DFT results

Y6Ni2Te (Immm, #71) was studied in DFT (r2SCAN), where its number of 4d electrons per yttrium atom in filled states equals 2.1, its DOS-weighted average of E − E_F over occupied Y 4d states equals -1.61 eV, its number of 3d electrons per nickel atom in filled states equals 8.8, its DOS-weighted average of E − E_F over occupied Ni 3d states equals -2.08 eV, its number of 5s electrons per tellurium atom in filled states equals 1.7 and its DOS-weighted average of E − E_F over occupied Te 5s states equals -12.72 eV.
La2Cu4AuGe3 (P-4m2, #115) was studied in DFT (r2SCAN), where its number of 5d electrons per gold atom in filled states equals 9.7, its DOS-weighted average of E − E_F over occupied Au 5d states equals -5.09 eV, its number of 4s electrons per germanium atom in filled states equals 1.5, its DOS-weighted average of E − E_F over occupied Ge 4s states equals -8.73 eV, its number of 4p electrons per germanium atom in filled states equals 3.2 and its DOS-weighted average of E − E_F over occupied Ge 4p states equals -2.84 eV.
Within DFT (r2SCAN), Hf2Rh3Zn (P-3m1, #164) is found to have a number of 5d electrons per hafnium atom in filled states of 2.9, a DOS-weighted average of E − E_F over occupied Hf 5d states of -3.52 eV, a number of 4d electrons per rhodium atom in filled states of 8.4, a DOS-weighted average of E − E_F over occupied Rh 4d states of -3.35 eV, a number of 3d electrons per zinc atom in filled states of 10 and a DOS-weighted average of E − E_F over occupied Zn 3d states of -7.50 eV.
Within DFT (r2SCAN), IrSn4 (I41/acd) is found to have a number of 5d electrons per iridium atom in filled states of 8.2, a DOS-weighted average of E − E_F over occupied Ir 5d states of -2.88 eV, a number of 5s electrons per tin atom in filled states of 1.5, a DOS-weighted average of E − E_F over occupied Sn 5s states of -7.08 eV, a number of 5p electrons per tin atom in filled states of 2.4 and a DOS-weighted average of E − E_F over occupied Sn 5p states of -3.44 eV.
Co3Ge (Pm-3m, #221) was studied in DFT (r2SCAN), where its number of 3d electrons per cobalt atom in filled states equals 7.8, its DOS-weighted average of E − E_F over occupied Co 3d states equals -2.78 eV, its number of 4s electrons per germanium atom in filled states equals 1.5, its DOS-weighted average of E − E_F over occupied Ge 4s states equals -10.16 eV, its number of 4p electrons per germanium atom in filled states equals 3.2 and its DOS-weighted average of E − E_F over occupied Ge 4p states equals -4.97 eV.
FeTi3(PO4)6 (R3, #146) was studied in r2SCAN+U, where its number of 2p electrons per oxygen atom in filled states equals 4.9 and its O 2p-band center vs. VBM (occupied states) equals -2.87 eV.
Within DFT (r2SCAN), ScAlGe2 (I4/mmm) is found to have a number of 3d electrons per scandium atom in filled states of 2.0, a DOS-weighted average of E − E_F over occupied Sc 3d states of -2.62 eV, a number of 3p electrons per aluminum atom in filled states of 2.1, a DOS-weighted average of E − E_F over occupied Al 3p states of -5.39 eV, a number of 4s electrons per germanium atom in filled states of 1.5 and a DOS-weighted average of E − E_F over occupied Ge 4s states of -8.56 eV.
Within DFT (r2SCAN), SrRhPdGa2 (I-4m2, #119) is found to have a number of 4d electrons per rhodium atom in filled states of 8.5, a DOS-weighted average of E − E_F over occupied Rh 4d states of -2.38 eV, a number of 4d electrons per palladium atom in filled states of 9.3, a DOS-weighted average of E − E_F over occupied Pd 4d states of -3.54 eV, a number of 4s electrons per gallium atom in filled states of 1.3 and a DOS-weighted average of E − E_F over occupied Ga 4s states of -6.56 eV.
Within r2SCAN+rVV10, C12H11Cl2N5O2 (P-1, #2) is found to have a number of 2p electrons per nitrogen atom in filled states of 3.4, a N 2p-band center vs. VBM (occupied states) of -4.40 eV, a number of 3p electrons per chlorine atom in filled states of 5.0 and a Cl 3p-band center vs. VBM (occupied states) of -3.14 eV.
Ac2ZrP2N6 (R-3m, #166) was studied in DFT (r2SCAN), where its number of 3p electrons per phosphorus atom in filled states equals 1.6, its P 3p-band center vs. VBM (occupied states) equals -5.72 eV, its number of 2p electrons per nitrogen atom in filled states equals 4.2 and its N 2p-band center vs. VBM (occupied states) equals -3.16 eV.
CsSrVBr6 (P312, #149) was studied in r2SCAN+U+rVV10, where its number of 5p electrons per cesium atom in filled states equals 6.0, its Cs 5p-band center vs. VBM (occupied states) equals -6.89 eV, its number of 3d electrons per vanadium atom in filled states equals 3.4, its V 3d-band center vs. VBM (occupied states) equals -1.57 eV, its number of 4p electrons per bromine atom in filled states equals 5.6 and its Br 4p-band center vs. VBM (occupied states) equals -1.56 eV.
Within DFT (r2SCAN), Y2PdZn2 (C2/m, #12) is found to have a number of 4d electrons per yttrium atom in filled states of 2.3, a DOS-weighted average of E − E_F over occupied Y 4d states of -1.82 eV, a number of 4d electrons per palladium atom in filled states of 9.4, a DOS-weighted average of E − E_F over occupied Pd 4d states of -3.39 eV, a number of 3d electrons per zinc atom in filled states of 9.9 and a DOS-weighted average of E − E_F over occupied Zn 3d states of -7.32 eV.
AcZnAl3 (I4mm, #107) was studied in DFT (r2SCAN), where its number of 6d electrons per actinium atom in filled states equals 2.5, its DOS-weighted average of E − E_F over occupied Ac 6d states equals -2.75 eV, its number of 5f electrons per actinium atom in filled states equals 0.5, its DOS-weighted average of E − E_F over occupied Ac 5f states equals -2.87 eV, its number of 3d electrons per zinc atom in filled states equals 9.9 and its DOS-weighted average of E − E_F over occupied Zn 3d states equals -7.83 eV.
Within DFT (r2SCAN), CaPdAg4 (F-43m, #216) is found to have a number of 4d electrons per palladium atom in filled states of 9.7, a DOS-weighted average of E − E_F over occupied Pd 4d states of -1.86 eV, a number of 4d electrons per silver atom in filled states of 9.9 and a DOS-weighted average of E − E_F over occupied Ag 4d states of -4.97 eV.
Within DFT (r2SCAN), ZnBeSe2 (Cm, #8) is found to have a number of 3d electrons per zinc atom in filled states of 10, a Zn 3d-band center vs. VBM (occupied states) of -6.51 eV, a number of 4p electrons per selenium atom in filled states of 4.8 and a Se 4p-band center vs. VBM (occupied states) of -2.75 eV.
Within r2SCAN+rVV10, Ca2YGaTe5 (Cmc2_1, #36) is found to have a number of 4d electrons per yttrium atom in filled states of 1.9, a number of 4s electrons per gallium atom in filled states of 1.1, a Ga 4s-band center vs. VBM (occupied states) of -7.06 eV, a number of 4p electrons per gallium atom in filled states of 2.0, a number of 5s electrons per tellurium atom in filled states of 1.8 and a Te 5s-band center vs. VBM (occupied states) of -10.54 eV.